According to r²SCAN, Ru₂AlSi₂ (space group P3̄m1, no. 164) has a lowest optical phonon at the zone centre (negative if imaginary) of 133.8 cm⁻¹.
At the GGA-PBEsol level, GaAlNP (space group P3m1, no. 156) (-1.5% uniaxial strain parallel to [112̄0]) shows a lowest optical phonon at the zone centre (negative if imaginary) of 65.15 cm⁻¹.
At the GGA-PBEsol level, Li2SiSe3 (space group Imm2) (on the lattice of Li2GeSe3) shows a lowest optical phonon at the zone centre (negative if imaginary) of 51.33 cm⁻¹.
According to rigid-ion Morse (force field), Gd₂Si₂O₇ (space group C2/m, no. 12) has a lowest optical phonon at the zone centre (negative if imaginary) of 92.54 cm⁻¹.
At the PET-OMat-S+D3(BJ) (machine-learned potential) level, Ba2MgS2Br2 (space group I4/mmm) shows a lowest optical phonon at the zone centre (negative if imaginary) of 53.97 cm⁻¹.
At the GGA-PBEsol level, AlB4N5 (space group I-4m2) (at 2.5 GPa) shows a lowest optical phonon at the zone centre (negative if imaginary) of 243.1 cm⁻¹, a mean lattice thermal conductivity at 300 K of 253.6 W/(m K), a lattice thermal conductivity across the c axis at 300 K of 311.4 W/(m K) and a mean lattice thermal conductivity at 300 K with a single isotope of each element of 294.2 W/(m K).
At the r²SCAN level, LiIrTe₂ (space group P3̄m1, no. 164) (sheared by +6.75% between the [112̄0] and [11̄00] axes) shows a lowest optical phonon at the zone centre (negative if imaginary) of 140.1 cm⁻¹.
According to r²SCAN, MgHg₂ZnS₄ (space group R3m, no. 160) has a lowest optical phonon at the zone centre (negative if imaginary) of 21.37 cm⁻¹ and a lattice thermal conductivity across the c axis at 300 K of 2.725 W/(m K).
At the GFN1-xTB (tight binding) level, B₃N₂P (space group I4̄m2, no. 119) (at a pressure of 9 GPa) shows a lowest optical phonon at the zone centre (negative if imaginary) of 328.5 cm⁻¹.
According to vdW-DF2, CoSiN2 (space group P63/mmc) has a lowest optical phonon at the zone centre (negative if imaginary) of 96.58 cm⁻¹.
At the GGA-PBEsol level, Hf₃TiO₈ (space group C2/m, no. 12) (-0.8% biaxial strain parallel to (001)) shows a lowest optical phonon at the zone centre (negative if imaginary) of 68.92 cm⁻¹, a mean electronic relative permittivity of 5.473 and a long-wavelength refractive index (mean over directions) of 2.339.
According to N12, NbO (space group Pm3̄m, no. 221) (+0.5% uniaxial strain parallel to [111]) has a lowest optical phonon at the zone centre (negative if imaginary) of 184.2 cm⁻¹.
According to GGA-PBEsol, HfO₂ (space group Pca2₁, no. 29) (-0.5% uniaxial strain parallel to [100]) has a lowest optical phonon at the zone centre (negative if imaginary) of 120.3 cm⁻¹, a mean lattice thermal conductivity at 300 K of 11.99 W/(m K) and a mean lattice thermal conductivity at 300 K with a single isotope of each element of 12.03 W/(m K). When unstrained HfO2 (phase not stated) is measured, the thermal conductivity is 1.1 W/(m K) (298 K).
According to SevenNet-0 (machine-learned potential), RhIn6 (space group P4/mmm) (remark: doubtful: it relaxed to a cell whose proportions differ from the given one's by over 8%) has a lowest optical phonon at the zone centre (negative if imaginary) of -31.74 cm⁻¹.
At the GGA-PBEsol level, Na₂Pd₃O₄ (space group Immm, no. 71) (-2% uniaxial strain parallel to [001]) shows a lowest optical phonon at the zone centre (negative if imaginary) of 78.11 cm⁻¹.
At the r²SCAN level, cubic TiS₂ (sheared by +6.75% between the [110] and [001] axes) shows a lowest optical phonon at the zone centre (negative if imaginary) of -67.00 cm⁻¹.